Simulation summary

CaZrAs$_{2}$O$_{8}$ (I-4m2) by HSE -> lattice thermal conductivity along the a axis at 300 K from the Boltzmann transport equation with HSE06 7.29 W m-1 K-1, BTE-calculated LTC along the b axis at 300 K using HSE06 7.29 W m-1 K-1, HSE06 κ$_{ph}$(300 K) along the crystallographic c axis from the Peierls–Boltzmann equation 10.89 W m-1 K-1, phonon mean free path at which the normalized cumulative κ$_{L}$ reaches 0.5 (BTE with HSE06, T = 300 K) 27.9 nm, direction-averaged LTC in the isotopically pure limit at 300 K (phonon BTE at the HSE06 level) 8.53 W m-1 K-1, four-phonon scattering rate normalized to the total rate for heat-carrying phonons at 300 K (BTE at the HSE06 level) 5.2 %
Cs2BiSb (P212121) by HSE -> lattice thermal conductivity along the a axis at 300 K from the Boltzmann transport equation with HSE06 0.13 W m-1 K-1, BTE-calculated LTC along the b axis at 300 K using HSE06 0.27 W m-1 K-1, HSE06 κ$_{ph}$(300 K) along the crystallographic c axis from the Peierls–Boltzmann equation 0.15 W m-1 K-1, phonon mean free path at which the normalized cumulative κ$_{L}$ reaches 0.5 (BTE with HSE06, T = 300 K) 3.6 nm, direction-averaged LTC in the isotopically pure limit at 300 K (phonon BTE at the HSE06 level) 0.18 W m-1 K-1, four-phonon scattering rate normalized to the total rate for heat-carrying phonons at 300 K (BTE at the HSE06 level) 16.9 %